Compound & Symmetry & Method & Remark & Formation energy [eV/atom] \\
\hline
monoclinic BaSr$_2$CdFe$_2$O$_6$ & #8 & revPBE & doubtful: it includes the strain energy of another functional's geometry & -1.72 \\